compound & space group & theory & mean Mg–neighbor distance (12 nearest neighbors) [Å] \\
\hline
Pd2Pt2Cd8Mg3Zn & Fmm2 & GGA-PBE & 2.974 \\